At the DFT (PBEsol) level, tetragonal intermetallic TiMoCo4Ag2 (space group P-4m2) shows a density of 9.713 g/cm³, a mean distance to the nearest neighbour of 2.554 Å, a lattice constant a of 3.608 Å, a lattice constant c of 7.817 Å and a mean distance from the Mo site to its 12 nearest neighbours of 2.602 Å.
According to r2SCAN meta-GGA, monoclinic Ti2Ta3Si4 (titanium tantalum silicide) (space group P21/c) has a density of 8.891 g/cm³, a mean distance to the nearest neighbour of 2.520 Å, a lattice constant a of 6.732 Å, a lattice constant b of 6.754 Å, a lattice constant c of 6.538 Å and a β of the conventional cell of 109.3 °.
At the rev-vdW-DF2 level, trigonal V2TiS4Se2 (space group P3m1) shows a density of 4.228 g/cm³, a mean distance to the nearest neighbour of 2.427 Å, a lattice constant a of 3.256 Å, a lattice constant c of 18.65 Å and a mean distance from the Ti site to its 6 nearest neighbours of 2.526 Å.
At the rev-vdW-DF2 level, orthorhombic H5PCl2 (space group Imm2) shows a density of 1.211 g/cm³, a mean distance to the nearest neighbour of 1.467 Å, a lattice constant a of 6.089 Å, a lattice constant b of 6.870 Å, a lattice constant c of 7.008 Å and a mean distance from the P site to its 4 nearest neighbours of 1.424 Å.
According to r2SCAN meta-GGA, rhombohedral MnGe3Te4 (space group R-3m) has a density of 6.203 g/cm³, a mean distance to the nearest neighbour of 2.953 Å, a lattice constant a of 4.204 Å, a lattice constant c of 41.10 Å and a mean distance from the Mn site to its 6 nearest neighbours of 2.926 Å.
According to DFT (PBEsol), rhombohedral Li3AgCl4 (lithium silver chloride) (space group R3m) has a density of 2.626 g/cm³, a mean distance to the nearest neighbour of 2.368 Å, a lattice constant a of 3.905 Å, a lattice constant c of 38.86 Å and a mean distance from the Ag site to its 4 nearest neighbours of 2.531 Å.
At the r²SCAN+D3(BJ) level, trigonal Sn4S4Se3Te (space group P3m1) shows a density of 5.286 g/cm³, a mean distance to the nearest neighbour of 2.659 Å, a lattice constant a of 3.768 Å, a lattice constant c of 24.72 Å and a mean distance from the Sn site to its 6 nearest neighbours of 2.674 Å.
According to rev-vdW-DF2, P2S3 (space group Pnma) has a density of 2.629 g/cm³, a mean distance to the nearest neighbour of 2.163 Å, a lattice constant a of 10.81 Å, a lattice constant b of 3.368 Å, a lattice constant c of 10.98 Å and a mean distance from the P site to its first shell of neighbours of 2.335 Å.
According to r2SCAN meta-GGA, tetragonal intermetallic Ir4Co5Ni (space group P4/mmm) has a density of 14.77 g/cm³, a mean distance to the nearest neighbour of 2.577 Å, a lattice constant a of 2.658 Å, a lattice constant c of 17.85 Å and a mean distance from the Co site to its 12 nearest neighbours of 2.615 Å.
According to DFT (PBEsol), tetragonal YAuZn2Ge (yttrium gold zinc germanide) (space group I4mm) has a density of 8.889 g/cm³, a mean distance to the nearest neighbour of 2.622 Å, a lattice constant a of 4.004 Å, a lattice constant c of 11.40 Å and a mean distance from the Y site to its 16 nearest neighbours of 3.292 Å.
According to r2SCAN meta-GGA, AlSn2TaO6 (space group Fm-3m) has a density of 7.555 g/cm³, a mean distance to the nearest neighbour of 2.091 Å, a lattice constant a of 7.808 Å and a mean distance from the Al site to its 6 nearest neighbours of 1.915 Å.
According to r2SCAN meta-GGA, trigonal intermetallic Co7RhNi2 (space group P3m1) has a density of 9.475 g/cm³, a mean distance to the nearest neighbour of 2.446 Å, a lattice constant a of 2.519 Å, a lattice constant c of 20.18 Å and a mean distance from the Rh site to its 12 nearest neighbours of 2.563 Å.
At the r2SCAN meta-GGA level, Hf2Pd2GaBi (space group P-4m2) shows a density of 11.38 g/cm³, a mean distance to the nearest neighbour of 2.708 Å, a lattice constant a of 4.442 Å, a lattice constant c of 6.275 Å and a mean distance from the Pd site to its 8 nearest neighbours of 2.720 Å.
At the r2SCAN meta-GGA level, Pb7In3O2 (space group Cmmm) shows a density of 9.692 g/cm³, a mean distance to the nearest neighbour of 2.737 Å, a lattice constant a of 5.063 Å, a lattice constant b of 24.42 Å, a lattice constant c of 5.063 Å and a mean distance from the Pb site to its first shell of neighbours of 2.515 Å.
According to r2SCAN meta-GGA, Ti6RhCu (space group Pmmm) has a density of 5.961 g/cm³ and a mean distance to the nearest neighbour of 2.709 Å.
At the r2SCAN meta-GGA level, monoclinic intermetallic Pt2Sn3 (space group P21/m) shows a density of 10.85 g/cm³, a mean distance to the nearest neighbour of 2.677 Å, a lattice constant a of 6.590 Å, a lattice constant b of 3.954 Å, a lattice constant c of 8.792 Å and a β of the conventional cell of 94.12 °.
At the r2SCAN meta-GGA level, tetragonal intermetallic RhAgIr6 (space group P4/mmm) shows a density of 19.60 g/cm³, a mean distance to the nearest neighbour of 2.700 Å, a lattice constant a of 3.869 Å, a lattice constant c of 7.722 Å and a mean distance from the Rh site to its 12 nearest neighbours of 2.704 Å.
At the r2SCAN meta-GGA level, tetragonal WPtNi2Ge2 (tungsten platinum nickel germanide) (space group P4mm) shows a density of 13.05 g/cm³, a mean distance to the nearest neighbour of 2.408 Å, a lattice constant a of 3.648 Å, a lattice constant c of 6.133 Å and a mean distance from the Pt site to its 13 nearest neighbours of 2.862 Å.
At the r2SCAN meta-GGA level, rhombohedral intermetallic TaMo2Ni (space group R-3m) shows a density of 11.76 g/cm³, a mean distance to the nearest neighbour of 2.669 Å, a lattice constant a of 2.747 Å, a lattice constant c of 27.97 Å and a mean distance from the Ta site to its 12 nearest neighbours of 2.874 Å.
According to r2SCAN meta-GGA, orthorhombic intermetallic W2Ru5Ni (space group Amm2) has a density of 14.14 g/cm³, a mean distance to the nearest neighbour of 2.649 Å, a lattice constant a of 4.299 Å, a lattice constant b of 5.442 Å, a lattice constant c of 9.353 Å and a mean distance from the Ni site to its 12 nearest neighbours of 2.673 Å.
According to r2SCAN meta-GGA, triclinic intermetallic MgY2Zn2Cd2 (space group P-1) (P-1 chemical order, 43% hetero-pairs) has a density of 5.984 g/cm³, a mean distance to the nearest neighbour of 2.766 Å, a lattice constant a of 5.772 Å, a lattice constant b of 7.469 Å and a lattice constant c of 8.071 Å.
At the r2SCAN meta-GGA level, W7Ni (space group I4/mmm) shows a density of 18.09 g/cm³, a mean distance to the nearest neighbour of 2.710 Å, a lattice constant a of 4.455 Å, a lattice constant c of 12.45 Å and a mean distance from the W site to its first shell of neighbours of 2.882 Å.
At the r2SCAN meta-GGA level, tetragonal NaYSn2O6 (sodium yttrium tin oxide) (space group P4/mmm) shows a density of 5.758 g/cm³, a mean distance to the nearest neighbour of 2.157 Å, a lattice constant a of 3.985 Å, a lattice constant c of 8.086 Å and a mean distance from the Y site to its 12 nearest neighbours of 2.691 Å.
At the r2SCAN meta-GGA level, orthorhombic ZrNbMo2Si2 (zirconium niobium molybdenum silicide) (space group Pmn21) shows a density of 7.410 g/cm³, a mean distance to the nearest neighbour of 2.561 Å, a lattice constant a of 3.458 Å, a lattice constant b of 6.874 Å, a lattice constant c of 8.149 Å and a mean distance from the Nb site to its 9 nearest neighbours of 2.844 Å.